PET-MAD-S 1.6 (machine-learned potential) gives a neutral gallium-on-aluminum antisite defect (Ga$_{Al}$) in InGa$_2$AlSb$_4$ (P1) (relative to the pure elements, supercell of 32 atoms) an E$_{form}$ of 0.05 eV.
PET-MAD-S 1.6 (machine-learned potential) predicts that a neutral tantalum-on-tungsten antisite defect (Ta$_{W}$) in CsCl-type TaW (W-rich case, periodic cell with 32 atoms) has an E$_{form}$ of 0.33 eV.
r2SCAN predicts that a neutral phosphorus vacancy (V$_{P}$) (site 1 of 3) in In$_6$P$_5$As (C222) (relative to the pure elements, supercell of 24 atoms) has an E$_{form}$ of 2.81 eV.
PBE gives a neutral nitrogen vacancy (V$_{N}$) (next to 2 Al and 4 Sc) in Sc$_6$InAlN$_8$ (Pmmm) (relative to the pure elements, supercell of 32 atoms) an E$_{form}$ of 3.20 eV.
PBEsol gives a neutral Li vacancy (6-fold site) in Li3N (P6/mmm) (32-atom cell, N-rich) an E$_{form}$ of 0.77 eV.
LDA gives a neutral native oxygen interstitial (O$_{i}$) in tausonite (SrTiO$_3$) (relative to the pure elements, supercell of 40 atoms) an E$_{form}$ of 3.58 eV.
r2SCAN gives a neutral carbon vacancy (V$_{C}$) in Si$_7$C (P$\bar{4}$3m) (Si-rich case, periodic cell with 32 atoms) (remark: doubtful: it includes the strain energy of another functional's geometry) an E$_{form}$ of 3.71 eV.
Measurements on Si (Fd-3m) find a vacancy formation energy of 3.85 eV (neutral vacancy). LDA gives a neutral Si vacancy in diamond cubic Si (Fd-3m) (54-atom cell, from the pure elements) (remark: doubtful: it includes the strain energy of another functional's geometry) an E$_{form}$ of 3.28 eV.
PBEsol gives a neutral antimony vacancy (V$_{Sb}$) (site 3 of 3) in In$_4$AsSb$_3$ (R3m) (relative to the pure elements, supercell of 32 atoms) an E$_{form}$ of 2.09 eV.
LDA predicts that a neutral oxygen vacancy (V$_{O}$) (site 3 of 3) in CSi$_2$O$_6$ (C2) (relative to the pure elements, supercell of 36 atoms) (remark: doubtful: it includes the strain energy of another functional's geometry) has an E$_{form}$ of 5.07 eV.
MACE-MPA-0 (machine-learned potential) gives a neutral zinc-on-magnesium antisite defect (Zn$_{Mg}$) (site 1 of 2) in Mg$_3$ZnO$_4$ (P$\bar{6}$m2) (relative to the pure elements, supercell of 32 atoms) an E$_{form}$ of 2.54 eV.
MACE-MPA-0 (machine-learned potential) predicts that a neutral Zr-on-Hf antisite in HfZrC2 (P4/mmm) (32-atom cell, from the pure elements) has an E$_{form}$ of 0.29 eV.
PET-MAD-S 1.6 (machine-learned potential) predicts that a neutral carbon-on-silicon antisite defect (C$_{Si}$) (next to 4 Ge) in Si$_2$Ge$_5$C (P3m1) (relative to the pure elements, supercell of 32 atoms) has an E$_{form}$ of 1.83 eV.
PET-MAD-S 1.6 (machine-learned potential) predicts that a neutral nitrogen vacancy (V$_{N}$) (next to 3 In and 3 Sc) in YSc$_2$In$_2$N$_5$ (R3m) (relative to the pure elements, supercell of 30 atoms) has an E$_{form}$ of 2.42 eV.
PET-OMAD-S (machine-learned potential) predicts that a neutral selenium-on-mercury antisite defect (Se$_{Hg}$) in cinnabar-type HgSe (Se-rich case, periodic cell with 24 atoms) has an E$_{form}$ of 0.81 eV.
PET-MAD-S 1.6 (machine-learned potential) gives a neutral copper vacancy (V$_{Cu}$) in RuCu$_2$Al$_6$ (P$\bar{3}$m1) (relative to the pure elements, supercell of 36 atoms) an E$_{form}$ of 1.26 eV.
SevenNet-l3i5 (machine-learned potential) gives a neutral oxygen vacancy (V$_{O}$) (site 5 of 8) in HfZrTi$_2$O$_8$ (Pmm2) (relative to the pure elements, supercell of 24 atoms) an E$_{form}$ of 6.14 eV.
PBE gives a neutral Cr-on-Ta antisite in HfTaCr4N6 (P3m1) (48-atom cell, from the pure elements) (remark: not the ground state) an E$_{form}$ of 1.02 eV.
WC predicts that a neutral N vacancy (site 3 of 4) in B3N2P (Cm) (36-atom cell, from the pure elements) (remark: doubtful: it includes the strain energy of another functional's geometry) has an E$_{form}$ of 3.36 eV.
r2SCAN gives a neutral carbon vacancy (V$_{C}$) in Ge$_5$C (P3m1) (C-rich case, periodic cell with 24 atoms) an E$_{form}$ of -1.54 eV.
LAK gives a neutral oxygen vacancy (V$_{O}$) (site 2 of 3) in SiO$_2$ (P$\bar{1}$) (O-rich case, periodic cell with 36 atoms) (remark: doubtful: it includes the strain energy of another functional's geometry) an E$_{form}$ of 5.77 eV.
PBE gives a neutral sulfur vacancy (V$_{S}$) in MgHgS$_2$ (P$\bar{4}$m2) (relative to the pure elements, supercell of 32 atoms) an E$_{form}$ of 2.09 eV.
r2SCAN predicts that a neutral indium vacancy (V$_{In}$) (4-fold site) in InTe (I4/mcm) (In-rich case, periodic cell with 32 atoms) (remark: doubtful: it includes the strain energy of another functional's geometry) has an E$_{form}$ of 1.57 eV.
PBE+D3(BJ) gives a neutral S vacancy (site 1 of 2) in Sr2SeS (P4/nmm) (32-atom cell, from the pure elements) (remark: doubtful: it includes the strain energy of another functional's geometry) an E$_{form}$ of 5.66 eV.